At the HSE06 level, the O interstitial at SiO2/4H-SiC interfaces on the two polar faces (0.7 Å into the amorphous SiO2 from interface 1, the Si face, (0001), of 4H-SiC against SiO2, bonded to 1 C + 1 Si at charge +2, bonded to 1 Si at charge -2) (remark: one site in one model; one charge is only metastable; this method missed its lab check; includes rebonding) shows a vertical level above valence band of 4H-SiC (charge -1 to 0) of 1.09 eV, a relaxation energy after the vertical transition (charge -1 to 0) of 2.83 eV and a mass-weighted displacement ΔQ between the charge states (0/-1) of 3.8 amu^½ Å.